Crystal; Symmetry; System; Method; Remark; Defect formation enthalpy ΔHf [eV]
trigonal Al1 Bi1 Sb2 Te5; No. 156; neutral Te-on-Bi antisite defect (TeBi), 36-atom host supercell, chemical potentials taken from the elemental phases; rev-vdW-DF2; -; 0.50
hexagonal GeSb4Te7; P-3m1; neutral Te-on-Sb antisite (site 2 of 2), 36-atom cell, from the pure elements; AM05; doubtful: it includes the strain energy of another functional's geometry; 1.01
hexagonal Nb1 S1 Se1; No. 187; neutral vacancy on the S sublattice (VS), 24-atom host supercell, chemical potentials taken from the elemental phases; PET-MAD-S 1.6 (machine-learned potential); doubtful: it includes the strain energy of another functional's geometry; 2.76
tetragonal Li3 P1 S2 Se2; No. 113; neutral vacancy on the S sublattice (VS), 32-atom host supercell, chemical potentials taken from the elemental phases; MACE-MPA-0 (machine-learned potential); -; 1.13
rhombohedral BiFeO3; -; neutral vacancy on the Bi sublattice (VBi), 40-atom host supercell, chemical potentials taken from the elemental phases; PBEsol; -; 2.55
PbCdTe2 (lead cadmium telluride); -; neutral Te-on-Cd antisite defect (TeCd) in a sheet, 36-atom host supercell, chemical potentials taken from the elemental phases; SevenNet-l3i5 (machine-learned potential); -; 1.11
triclinic Ge1 Si3 Sn2; No. 1; neutral Sn-on-Si antisite defect (SnSi) (site 4 of 6), 24-atom host supercell, chemical potentials taken from the elemental phases; PBEsol; doubtful; 0.00
orthorhombic As; No. 64; neutral As self-interstitial (As_i), 24-atom host supercell, chemical potentials taken from the elemental phases; r2SCAN; doubtful: it includes the strain energy of another functional's geometry; 3.23
Li5Sn2; R-3m; neutral Sn vacancy, 28-atom cell, Sn-rich; PBE; doubtful; 1.68
rutile MoO2; -; neutral vacancy on the Mo sublattice (VMo), supercell of 24 atoms, under oxygen-rich conditions; revPBE; doubtful: it includes the strain energy of another functional's geometry; -4.26
trigonal ordered GaTe0.25Se0.5S0.25; No. 156; neutral vacancy on the Se sublattice (VSe) (site 1 of 2), 32-atom host supercell, chemical potentials taken from the elemental phases; PBE+D3(BJ); -; 2.96
TeSe5; P1; neutral Se vacancy (site 5 of 5), 30-atom cell, Te-rich; r2SCAN; doubtful: it includes the strain energy of another functional's geometry; 0.89
trigonal MgCdZnO3 (magnesium cadmium zinc oxide); No. 156; neutral Zn-on-Mg antisite defect (ZnMg), 24-atom host supercell, chemical potentials taken from the elemental phases; r2SCAN+rVV10; doubtful: it includes the strain energy of another functional's geometry; 2.86
rock-salt NaCl; No. 225; neutral Cu interstitial (Cu_i), supercell of 32 atoms, under sodium-rich conditions; PBEsol; -; 4.12
CuAu-ordered Al0.5Ga0.5As; -; neutral Al-on-Ga antisite defect (AlGa), 32-atom host supercell, chemical potentials taken from the elemental phases; PBE; -; -0.29
beta-CaGe2; -; neutral vacancy on the Ca sublattice (VCa), supercell of 24 atoms, under calcium-rich conditions; PET-OMat-S (machine-learned potential); -; 2.41
monoclinic ordered Sn0.5Ge0.5SSe; No. 12; neutral vacancy on the Se sublattice (VSe), 36-atom host supercell, chemical potentials taken from the elemental phases; r2SCAN+D3(BJ); -; 1.56
face-centered tetragonal In; -; neutral N interstitial (N_i), 27-atom host supercell, chemical potentials taken from the elemental phases; AM05; doubtful: it includes the strain energy of another functional's geometry; 0.93
Ta5Si3; Fmmm; neutral Ta vacancy (4-fold site), 32-atom cell, Si-rich; r2SCAN; -; 1.72
rhombohedral TaW2N3 (tantalum tungsten nitride); No. 155; neutral vacancy on the N sublattice (VN), 24-atom host supercell, chemical potentials taken from the elemental phases; PET-OMat-S (machine-learned potential); -; 1.59
cubic Hf-Mo-Co compound HfMoCo4; No. 216; neutral Co-on-Mo antisite defect (CoMo), 24-atom host supercell, chemical potentials taken from the elemental phases; PBE; doubtful: it includes the strain energy of another functional's geometry; -0.23
BC2N; Pmm2; neutral C vacancy (next to 2 B and 2 C), 32-atom cell, from the pure elements; optB88-vdW; doubtful: it includes the strain energy of another functional's geometry; 5.40
tetragonal ordered Zr0.75Ti0.25O2; No. 121; neutral vacancy on the O sublattice (VO) (3-fold site), 24-atom host supercell, chemical potentials taken from the elemental phases; PBEsol; -; 5.83
L12 TiPd3; -; neutral O interstitial (O_i), supercell of 32 atoms, under titanium-rich conditions; PBEsol; -; -0.66
rhombohedral ordered LiTa0.5Nb0.5O3; No. 146; neutral vacancy on the Nb sublattice (VNb), 40-atom host supercell, chemical potentials taken from the elemental phases; r2SCAN; -; 18.43
trigonal ordered Sn0.125Si0.375Ge0.5; No. 156; neutral F interstitial (F_i), 32-atom host supercell, chemical potentials taken from the elemental phases; PBEsol; -; -2.65
hexagonal InAlO3 (indium aluminum oxide); No. 194; neutral vacancy on the Al sublattice (VAl), 30-atom host supercell, chemical potentials taken from the elemental phases; PBE; -; 11.35
rhombohedral ScGa2AlO6 (scandium gallium aluminum oxide); No. 146; neutral Al-on-Sc antisite defect (AlSc), 40-atom host supercell, chemical potentials taken from the elemental phases; vdW-DF-cx; doubtful: it includes the strain energy of another functional's geometry; 1.75
triclinic ordered In0.5Ga0.5As; No. 1; neutral H interstitial (H_i), 24-atom host supercell, chemical potentials taken from the elemental phases; PBEsol; doubtful: it includes the strain energy of another functional's geometry; 1.23
monoclinic ordered In0.5Ga0.5P; No. 6; neutral vacancy on the In sublattice (VIn) (site 2 of 3), 24-atom host supercell, chemical potentials taken from the elemental phases; MACE-MPA-0 (machine-learned potential); -; 2.66
monoclinic Ge2 N2 O1; No. 8; neutral vacancy on the Ge sublattice (VGe), 30-atom host supercell, chemical potentials taken from the elemental phases; MACE-MPA-0 (machine-learned potential); -; 8.59
rhombohedral As1 I1 Mg2; No. 160; neutral vacancy on the As sublattice (VAs), 28-atom host supercell, chemical potentials taken from the elemental phases; PBE+D3(BJ); doubtful: it includes the strain energy of another functional's geometry; 2.69